{"compound": "CuMgInTe3(310) slab", "space_group": "#20", "method": "DFT (r2SCAN)", "γ_surf [J m-2]": 0.36}
{"compound": "Mn3Co4Al", "space_group": "I4/mmm", "method": "Meep, on r2SCAN", "wire-grid PER at 193 nm [dB]": 13.3, "WGP transmittance at 193 nm [%]": 26}
{"compound": "V2B(001) slab", "space_group": "#140", "method": "DFT (r2SCAN)", "WF [eV]": 5.20}
{"compound": "Sc2ZrN3", "space_group": "Immm", "method": "r2SCAN+rVV10", "magnetic moment [μ_B/atom]": 0.00}